First-principles data

With GGA-PBEsol, we obtain for L12 MnPt₃(111) surface (6.8 Å thick film) a work function Φ of 5.31 eV. With revPBE, we obtain for Heusler-type Mn₃Si(110) surface (8.0 Å thick film) (remark: doubtful) a theoretical band gap E_g of 0.00 eV. Experiment gives bulk Mn3Si (Fm-3m) a band gap of 0 eV (metallic, no gap). Calculations on C incorporated on the N sublattice (site 2 of 3) in N6 Nb1 Ti5 (space group P-3m1) (16.7% C doping) with r2SCAN meta-GGA yield an a-axis lattice constant of 3.028 angstrom, a cell parameter along the c axis of 14.87 angstrom, a mean dopant–neighbour distance over the 6 closest atoms of 2.145 angstrom and a relative change in volume per atom of 1.122 %. With r2SCAN meta-GGA, we obtain for Ag2 Na2 Se1 Te1 (space group P4mm) a theoretical band gap E_g of 0.65 eV. With GGA-PBEsol, we obtain for a nanosheet of P1 S3 Sn1 (space group R-3) (1L nanosheet) a VBM depth below vacuum of 5.79 eV. Calculations on CuPt-ordered GaP₀.₅As₀.₅(11-20) surface (6.0 Å thick film) with GGA-PBE yield a conduction band minimum below the vacuum level of 4.77 eV. Calculations on Mo1 Re1 S2 Te2 (space group Imm2) with GGA-PBEsol yield an average volume per atom of 21.2 Å^3/atom. With PET-OMat-S+D3(BJ) (machine-learned potential), we obtain for Mg3 N6 Si1 Sn2 (space group P31m) a K_0 of 131 GPa. Calculations on the (11-20) surface of WC-type VN (space group P-6m2) (6.8 Å film) with GGA-PBEsol yield a work function Φ of 4.14 eV. In the lab, VN (Fm-3m) shows a work function of 3.56 eV. With LAK, we obtain for ordered MoAs₁.₅P₀.₅ (space group Cm) a density of states within about 0.4 eV of the Fermi energy of 0.276 states/eV per atom. With HSEsol, we obtain for Br6 K1 Rb1 Se1 (space group I-4m2) a theoretical band gap E_g of 2.57 eV. Calculations on Ti2HgSn (space group Pmmm) with GGA-PBE yield a density of states within about 0.2 eV of the Fermi energy of 0.788 states/eV per atom and a mean carrier speed at the Fermi energy of 2.897 10⁵ m/s.